formula & symmetry & case & functional & surface energy σ [J m-2] \\
\hline
Ni7Si & Fm-3m & (110) surface & DFT (r2SCAN) & 2.5 \\
LaBi3Te6 & R3m & (11-20) surface & r2SCAN+rVV10 & 0.6 \\
BiZnO3 & R3 & (01-15) surface & DFT (r2SCAN) & 0.5 \\
arsenopyrite FeAsS(010) & - & spin-unpolarized & r2SCAN+rVV10 & 1.6 \\